Calculated properties

When substitutional nitrogen (N_O) near the interface in an amorphous HfO2-on-In3GaZn2O8 stack, both layers amorphous (interface 1, depth 0.5 Å into a-HfO2, CN(Hf) = 2, CN(In) = 1, CN(Zn) = 1) is calculated with TASK (remark: one site in one model; shallow levels aren't counted; includes a wider rearrangement of the stack; a more oxidized form may be more stable), the stable charge state at the VBM of amorphous In3GaZn2O8 is 5 e and the q at EF = E_CBM of amorphous In3GaZn2O8 is -1 e.

When substitutional aluminum (Al_In) near the interface in an amorphous Al2O3-on-In3GaZn2O8 stack, both layers amorphous (site in the amorphous Al2O3 film, 0.1 Å off interface 1, CN = 5 (O)) is calculated with HISS (remark: one site in one model; shallow levels aren't counted), the stable charge state at the VBM of amorphous In3GaZn2O8 is 2 e and the q at EF = E_CBM of amorphous In3GaZn2O8 is 0.00 e.